Within PET-MAD-S 1.6+D3(BJ) (machine-learned potential), monoclinic ScInGaN₃ [Cm] is found to have a volume of 11 Å³ per atom.

monoclinic Li₂ScAg₂ (110) [C2/m] (6.9 Å film) was studied in DFT-PBE (remark: doubtful: it includes the strain energy of another functional's geometry), where its surface energy equals 0.9 J/m2.

Within vdW-DF-C09, C substituting for N (site 1 of 3) in Ta2Nb3N5 [Amm2] (10% C) (remark: doubtful) is found to have a N(E) within ~0.4 eV of EF of 0.218 states/eV per atom.

Bi2TeI [R-3m] was studied in PBE+D4, where its calculated energy separation between the highest filled and lowest empty states equals 0.000 eV.

Within HSE06@PBE, K3Au3Sb2 [R-3m] is found to have a calculated Eg of 1.5 eV.

Cu_Ir in CsCl-type IrGa (1 in 16) was studied in DFT (r2SCAN), where its a-axis length equals 3.026 Å, its ⟨dNN⟩ (dopant site, 8-fold coordination) equals 2.575 Å and its volume change per atom equals -0.419 %.

A neutral O vacancy (next to 1 Si) in Ba6SiGeO10 [I-42m] (36-atom cell, from the pure elements) was studied in RPBE (remark: doubtful: it includes the strain energy of another functional's geometry), where its ΔEf equals 5.4 eV.

Experiment gives CdTe (F-43m) a bulk modulus of 42.4 GPa (zincblende). zinc-blende CdTe [F4̄3m] was studied in DFT (r2SCAN), where its bulk modulus B equals 40 GPa.